Computed values

MoPt3 (I4/mmm) by r²SCAN => magnetisation 0.096 T, spin polarisation at Fermi level 1 %
La6RhGe2S14 (P1) by r²SCAN => magnetisation 0.021 T
Sr<sub>2</sub>Eu<sub>2</sub>SbAsO (#107) by r2SCAN+rVV10 => magnetisation 0.84 T, spin polarisation at Fermi level 93 %
Mn<sub>2</sub>Co<sub>2</sub>NiRhGa<sub>2</sub> (#115) by r²SCAN => magnetisation 1.12 T, spin polarisation at Fermi level 40 %
Cs<sub>2</sub>UTa<sub>3</sub>O<sub>12</sub> (cesium uranium tantalum oxide) (#166) by r²SCAN => magnetisation 0.030 T, spin polarisation at Fermi level -49 %
Rb<sub>2</sub>TlCu<sub>2</sub>Cl<sub>6</sub> (rubidium thallium copper chloride) (#2) by r2SCAN+rVV10 => magnetisation 0.037 T, spin polarisation at Fermi level -100 %
Sc<sub>3</sub>Zr<sub>3</sub>RhTe<sub>2</sub> (scandium zirconium rhodium telluride) (#189) by r²SCAN => magnetisation 0.062 T, spin polarisation at Fermi level 31 %
AgMnVCl<sub>6</sub> (silver manganese vanadium chloride) (#163) by r2SCAN+U => magnetisation 0.39 T
Ac-Sc-Zn-Al compound AcScZn<sub>2</sub>Al<sub>2</sub> (#164) by r²SCAN => magnetisation 0.033 T, spin polarisation at Fermi level -20 %
NaNi(SO4)2 (C2/m) by r2SCAN+U => magnetisation 0.081 T, spin polarisation at Fermi level 97 %
AgMn<sub>2</sub>Cl<sub>6</sub> (silver manganese chloride) (#162) by r2SCAN+U => magnetisation 0.52 T, spin polarisation at Fermi level 100 %
ThPa2O6 (P-3m1) by r²SCAN => magnetisation 0.19 T, spin polarisation at Fermi level 98 %